{"formula": "orthorhombic Li2TlO(OH)", "sg": "Amm2", "xc": "rev-vdW-DF2", "crystallographic density Dx [g/cc]": 5.10, "decomposition energy ΔEd (compound minus competing phases) [meV atom⁻¹]": 24}